Crystal; Space group; Case; Theory; Remark; Bond length d of the most stretched In–In pair at a shear strain of 0% [Å]; Bond length d of the most stretched In–In pair at a shear strain of 1.4% [Å]; Bond length d of the most stretched In–In pair at a shear strain of 2.4% [Å]; Bond length d of the most stretched In–In pair at a shear strain of 3% [Å]; Bond length d of the most stretched In–In pair at a shear strain of 3.5% [Å]; Bond length d of the most stretched In–In pair at a shear strain of 3.9% [Å]
indium; I4/mmm; body-centred tetragonal structure, in shear on (011) along [111̄], other stresses relaxed; DFT (r2SCAN); in r2SCAN the structure is unstable, or nearly so, even before it's strained; 3.227; 3.241; 3.254; 3.262; 3.270; 3.274